Computed values

* Ir$_2$Ca$_2$O$_5$ (#55): r2SCAN mass density 8.632 g/cc, ⟨d$_{NN}$⟩ 2.056 Å, cell length a 5.155 Å, b 10.35 Å, c-axis length 3.928 Å, average nearest-neighbor distance at the 5-coordinate Ir site 2.042 Å
* In3GaSe3S (P3m1), -4.5% biaxial strain in the (0001) plane: LDA calculated lowest direct bandgap 1.073 eV
* ZrTiSrBaO$_6$ (#216): PBEsol calculated bandgap energy 2.40 eV
* HgCoO2 (R3m): TPSS (remark: not the ground state; doubtful: it includes the strain energy of another functional's geometry) formation energy -0.34 eV per atom